With rev-vdW-DF2//r2SCAN+rVV10, we obtain for the reaction ethanedithiol → C2H5S2* + H* (by S-H scission, opening one of the surface's Si-O bonds; ethanedithiol = 1,2-ethanedithiol) on methylated amorphous SiO2 (a model of SiOCH), with 2.8 Si-CH3 and 1.4 OH per nm² (1.45 nm² cell) (remark: not checked against measurements; one patch of a glass that a learned potential made; the slab may have a lower form) a ΔE, separated reactants → adsorbed products of -0.21 eV.
Calculations on a C atom (in C3H9Si; bonded to 3 H and Si; one of 3 alike) of the adsorbed product of the step O-H* + SiMe3(NMe2) → O-SiMe3* + HNMe2 on hydroxylated monoclinic HfO2(-111) surface (2.3 terminal OH/nm², 2.3 bridging OH/nm²) (coverage 0.76 per nm²) with r2SCAN+rVV10 (remark: the product may have lower forms) yield a carbon–hydrogen bond length of 1.09 Å, a carbon–silicon bond length of 1.86 Å and a z − z(top heavy atom of the adsorbate-free surface) of 1.7 Å.
With LC-ωPBE-D3(BJ)/SMD//B3LYP-D4, we obtain for H3O⁺-mediated hydrolytic cleavage of the Si–Si bond in the silicon model cluster Si(SiH3)2(OH)-SiH3 in aqueous acid (3 further explicit waters, etchant at 1 mol/L, direct path with no adduct) (remark: this method missed its lab check; the change with temperature is unreliable; probably too high, as the hydronium must stay beside the bond) a log10 of the per-bond transition state theory rate in s⁻¹ at 80 °C in 1 M etchant of -14.7 and a log10 of the per-bond transition state theory rate in s⁻¹ at 160 °C in 1 M etchant of -11.7.
Calculations on vacancy-assisted ruthenium migration in MoSi2 (I4/mmm) (on Mo's site, paired with a vacancy of Mo) with RPBE on r2SCAN geometries (remark: not checked against measurements; an upper bound; activation energies built on it missed their lab check) yield a migration barrier within the (001) plane of 5.82 eV, an upper-bound activation energy for migration in three dimensions of 7.64 eV and a peak energy of the highest impurity–vacancy exchange step, measured from the most strongly bound impurity–vacancy pair of 4.71 eV.
Calculations on the appearance of F⁺ from gaseous TiOF under electron impact (co-products: TiO + 2 e⁻) with ωB97M-V//ωB97X-D3(BJ) (remark: not checked against measurements) yield a thermochemical threshold at 0 K of 23.37 eV.
With HSE06, we obtain for a carbon vacancy complexed with titanium on the silicon site in 4H-SiC (on the hexagonal site of C and the quasi-cubic site of Si, net spin 1 μB at charge +1 and 0 μB at charge 0) (remark: the spin is unsure; such energies were too low in their lab check) a vertical emission energy for radiative capture of an electron by the defect in charge state +1 of 1.34 eV, an optical ionization energy (vertical) for electron detrapping from charge 0 of 2.25 eV, a vertical PL energy, valence band hole captured by the defect at q = 0 of 0.89 eV and a vertical hole photoionization energy of the defect in charge state +1 of 1.80 eV.
Calculations on tricarbonyl(trimethylenemethane)ruthenium adsorbed on a full inhibitor layer of acetylacetone (enol) (bound by Hacac + OH* → C5H7O2* + H2O; 3.0 per nm²) on hydroxylated monoclinic ZrO2(-111) facet bearing 4.5 bridging OH groups per square nanometer (1.33 nm² cell) with transition-state theory on ωB97M-V//r2SCAN+rVV10 (remark: not checked against measurements; with estimated vibrations) yield a common logarithm of k_des in s⁻¹ for the molecularly adsorbed species leaving intact at 150 °C of 12.7.
Calculations on an O atom (bonded to 2 In and 2 Zn; 3.62 Å from the defect) at interstitial H (charge +1; as a hydroxyl; nearest metals In at 2.4 Å, Zn at 2.5 Å, In at 2.6 Å, Zn at 2.9 Å and In at 3.2 Å) in amorphous In-Zn oxide (In:Zn = 5:1) with LAK on r2SCAN geometries (remark: such values missed their lab check; a learned potential made the glass) yield a ¹⁷O C_Q of 1.29 MHz.
With PBEsol (partly with r2SCAN force constants) + T-matrix and Boltzmann transport, we obtain for a vacancy on the As sublattice of cubic AlAs (charge +3, no free-carrier scattering, 1e20 defects/cm³, 300 K, relaxation-time approximation) (remark: the same calculation in r2SCAN missed its lab check on dopants that give free carriers; the defect's scattering is probably a little low; a lower structure may have been missed; this charge state may not be the stable one) a phonon frequency f_50 at 50% of the accumulated κ_ph of 1.2 THz and a phonon mean free path Λ corresponding to a normalized cumulative thermal conductivity of 50% of 260 nm.
With detailed balance with unit sticking on optB88-vdW//rev-vdW-DF2, we obtain for AlH(CH3)2 on the Al/Ir-terminated (110) surface of IrAl (remark: the same calculation in rev-vdW-DF2 missed its lab check on binding energies; a bond is so stretched that an adsorbate may be little more than its pieces) a log10(k_des/s⁻¹) at 200 °C of -11.9, a log10(k_des/s⁻¹) at 300 °C of -6.9 and a log10(k_des/s⁻¹) at 400 °C of -3.4.
Calculations on an O atom (neighbours Zn at 1.96 Å (which has 4 O), Zn at 2.02 Å (4 O), In at 2.12 Å (3 O), Zn at 2.13 Å (4 O); 3.42 Å from the defect) at an O vacancy (charge +1; the missing O was bonded to 1 In, 1 Ga and 1 Zn; nearest metals In at 1.8 Å, Zn at 2.0 Å, Ga at 2.8 Å, In at 3.6 Å and Zn at 4.0 Å) in amorphous InGaZnO4 of low density (4.75 g/cm³) with r²SCAN (remark: a learned potential made the glass; this form is never the stable one in HSE06) yield a local s spin magnetization inside the PAW sphere of 0.006 electrons and an on-site p spin magnetisation within the PAW radius of 0.098 electrons.
Calculations on a Cu monomer on bare GaAs(110) with r2SCAN+rVV10 yield a shortest adatom–Ga bond length at the saddle point of the hop with the lowest activation energy of 2.38 Å, an adatom z coordinate at the saddle point of the easiest hop, with the clean surface's topmost atom at z = 0 of -0.07 Å, a Bader charge at the transition state for the most favourable hop of 0.20 e and a size of the adatom's Hirshfeld spin moment at the activated state of the easiest hop of 0.15 Bohr magnetons.